Simulation summary

Ga3SbN4 [No. 8]
functional: RPBE+D3
calculated Eg^dir: 1.310 eV

R-niobia [No. 12], biaxially strained by +1% in the (001) plane
functional: LDA
calculated Eg^dir: 2.513 eV
measured: unstrained Nb2O5 (orthorhombic, Pbam): band gap = 3.5 eV

Al3As2Sb [No. 156]
functional: GW (G0W0 from PBE)
calculated Eg^dir: 1.311 eV

LN (LiNbO3) [No. 12], ε_biax = -2.25% in the (010) plane, all other strains zero
functional: LDA
calculated Eg^dir: 3.523 eV
measured: unstrained LiNbO3 (R3c): smallest direct gap = 3.9 eV (single crystal, 298 K, direct transition)

14H-SiC [P3m1]
functional: GFN1-xTB (tight binding)
calculated Eg^dir: 2.893 eV
measured: SiC (cubic, F-43m): smallest direct gap = 6.0 eV (300 K)

RuAsP [Pmn21], -2.25% uniaxial strain along [001], other dimensions held
functional: HSE06
calculated Eg^dir: 1.466 eV

hafnium zirconium oxide Hf3ZrO8 [No. 115], biaxially strained by +1.5% in the (100) plane
functional: r2SCAN
calculated Eg^dir: 4.885 eV

PbSnI6 [R3], -0.8% uniaxial strain along [11-20]
functional: PBE0@PBE
calculated Eg^dir: 2.114 eV

sodium arsenide (Na3As) [No. 194]
functional: PBEsol
remark: doubtful: the gap is so narrow that the bands may be crossed or inverted
calculated Eg^dir: 0.127 eV

cubic potassium niobium oxide
functional: HSE03
calculated Eg^dir: 3.092 eV

Sn2BiTaO6 [R-3], on the lattice of Pb2BiTaO6
functional: LAK
calculated Eg^dir: 2.536 eV

In2Al2S3Se [No. 6], ε_biax = +1.5% in the (010) plane, all other strains zero
functional: HSE06@PBE
calculated Eg^dir: 2.740 eV